DFT results

| Compound | Functional | ΔE vs. initial structure [eV] |
|---|---|---|
| MgO: MgO with 1 B and 1 N added, and 2 Mg and 1 O removed, in charge state −2, structure 2877aa | PBEsol | -0.45 |
| Cu: the Cu(100) surface with 2 Cu and 1 Si added, structure a9ac6b | DFT (r2SCAN) | -0.60 |